Simulation summary

When Y2LuCd3 [P-3m1, no. 164] is calculated with DFT-PBEsol, the average DOS within approximately ±0.4 eV of the Fermi level is 0.887 states/eV per atom and the E_mix (ref. YCd and LuCd, both Pm-3m) is -1.115 meV atom⁻¹. We ran SCAN on NiIn2 [Fm-3m, no. 225] (remark: doubtful: the k-mesh, or the interpolation on it, may be too coarse) and found that its average DOS within approximately ±0.4 eV of the Fermi level is 0.395 states/eV per atom. When Sn5Ge4C3 [P3m1, no. 156] is calculated with SCAN+rVV10, the average DOS within approximately ±0.4 eV of the Fermi level is 0.373 states/eV per atom. When Ta2TiAlN2 [P4/nmm, no. 129] is calculated with DFT-HSE06, the average DOS within approximately ±0.4 eV of the Fermi level is 0.370 states/eV per atom. We ran WC on CrMo2Pt6Zn3 [Cmmm, no. 65] (remark: not the ground state) and found that its average DOS within approximately ±0.4 eV of the Fermi level is 0.580 states/eV per atom, its spin polarization near the Fermi level is 29.05 % and its maximum site-projected spin moment is 2.694 μB. We ran DFT-r2SCAN on TaTi2C3 [P-6m2, no. 187] and found that its average DOS within approximately ±0.4 eV of the Fermi level is 0.456 states/eV per atom. When W2CrMo3 [Amm2] is calculated with DFT-HSE06, the average DOS within approximately ±0.4 eV of the Fermi level is 0.442 states/eV per atom, the highest phonon frequency at q = 0 for the cell used in the calculation is 319.0 cm^-1 and the E_mix (ref. WCr2 and WMo2, both I4/mmm) is 42.26 meV atom⁻¹. We ran DFT-HSE06 on MoAl5 [P6_322, no. 182] and found that its average DOS within approximately ±0.4 eV of the Fermi level is 0.145 states/eV per atom. We ran HSE12s on Lu2ZnIn [P4/mmm, no. 123] and found that its average DOS within approximately ±0.4 eV of the Fermi level is 0.497 states/eV per atom. We ran BEEF-vdW on BaSr2Zn [I4/mmm, no. 139] and found that its average DOS within approximately ±0.4 eV of the Fermi level is 1.078 states/eV per atom and its E_mix (ref. Sr3Zn and Ba3Zn, both P4/mmm) is -10.11 meV atom⁻¹. We ran DFT (LDA) on Zr2ScAl9 [P-3m1, no. 164] and found that its average DOS within approximately ±0.4 eV of the Fermi level is 0.359 states/eV per atom and its E_mix (ref. ScAl3 and ZrAl3, both Pm-3m) is -1.07 meV atom⁻¹. We ran SOGGA11 on Ga4AlInN2As4 [P1] and found that its average DOS within approximately ±0.4 eV of the Fermi level is 0.077 states/eV per atom and its E_mix (ref. Ga2AlNAs2 and Ga2InNAs2, both Cm) is 8.002 meV atom⁻¹.